Simulation summary

Nb2Mo2V3CrC4 (I4mm, #107)
functional: rVV10
remark: doubtful: it includes the strain energy of another functional's geometry
excess enthalpy over a mechanical mixture of P4mm NbMoCr2C2 and P4mm NbMoV2C2: -12.70 meV atom⁻¹